DFT results

Calculations on cubic YDS (Fd3̄m) with DFT-HSE06 yield a calculated bandgap energy of 6.73 eV.
Calculations on IrCu (P4/nmm) (on the lattice of AgCu) with TM (remark: doubtful: the cell isn't fully relaxed) yield a near-Fermi-level density of states (DOS, window half-width ≈ 0.2 eV) of 0.743 states/eV per atom and an average Fermi velocity of 3.132 10⁵ m/s.
With MACE-MPA-0 (machine-learned potential), we obtain for hexagonal MgRh₅ (P6̄2m) an arithmetic mean of the Voigt and Reuss shear moduli of 83.83 GPa, a Young's modulus E in the Hill approximation of 219.6 GPa, a C11 of 324.6 GPa, a C12 of 138.6 GPa, a C13 of 115.2 GPa and a C33 of 344.7 GPa.
Calculations on orthorhombic VTa₂NbC₄ (Pmmm) with PET-OMAD-S (machine-learned potential) yield a lowest ω_opt(Γ) (< 0 if imaginary) of 45.37 cm⁻¹.